Simulation summary

Task: estimate the r2SCAN+rVV10 result for single Sc atom on free-standing ML 1H-MoTe₂ with one empty Te column (as adsorbed) (remark: this method missed its lab check).
Answer: vertical distance from the sheet midplane 2.02 Å

Task: estimate the r2SCAN+rVV10 result for one Cs atom on free-standing monolayer 1H-MoSe2 with one Mo vacancy (where it lands) (remark: this method missed its lab check).
Answer: vertical distance from the sheet midplane 4.51 Å

Task: estimate the r2SCAN+rVV10 result for one Zr atom on free-standing monolayer 1T-SnS2 with two S vacancies, one in each face and as close as they can be (at the transition state for passing through).
Answer: vertical distance from the sheet midplane 1.16 Å, Bader charge on the Zr atom 1.61 e, Hirshfeld-partitioned spin magnetization on Zr 0.00 μ_B, total magnetisation 0.0 μ_B, minimum Zr–S separation 2.34 Å and minimum Zr–Sn separation 2.94 Å

Q: What does r2SCAN+rVV10 give for one Nb atom on free-standing monolayer 1H-MoTe2 with two Te vacancies, one in each face and as close as they can be (at the transition state for passing through)?
A: The vertical distance from the sheet midplane is 1.50 Å, the Bader charge on the Nb atom is 0.85 e, the Hirshfeld-partitioned spin magnetization on Nb is 0.02 μ_B, the total magnetisation is 1 μ_B, the minimum Nb–Mo separation is 2.44 Å and the minimum Nb–Te separation is 2.76 Å.